Computed values

Q: What does hybrid DFT (HSE06) give for rhombohedral Ca₂PdAl₃ (R-3m)?
A: The DOS within ~0.4 eV of EF is 0.395 states/eV per atom.